MS2 run on Ru2Te (P63/mmc) finished: density of states within about 0.2 eV of the Fermi level = 0.951 states/eV per atom
r2SCAN+rVV10 run on Pb2MgZnS4 (Pmmm), fixed Pb2MgZnSe4 cell finished: density of states within about 0.2 eV of the Fermi level = 0.101 states/eV per atom
v2-sregTM run on YPdAl5 (P4/mmm), +0.5% uniaxial strain along [100] finished: density of states within about 0.2 eV of the Fermi level = 0.311 states/eV per atom
RPA@PBEsol run on ScIrCoSi (F-43m) (remark: doubtful: it includes the strain energy of another functional's geometry) finished: formation energy = -0.65 eV/atom